Compound; Space group; Theory; Minimum optical phonon frequency ω_min at the Γ point (imaginary modes negative) [1/cm]
ZnSiN2; P-6m2, hexagonal; DFT (LDA); -232.9
ordered NbVSi2As1.5P0.5; I4mm, tetragonal; PET-OMat-S (machine-learned potential); 131.9
ordered Cs2SnCl2I0.5Br1.5; Amm2, orthorhombic; DFT-PBEsol; 18.92
CdRh7; Fm-3m, cubic; WC; 97.25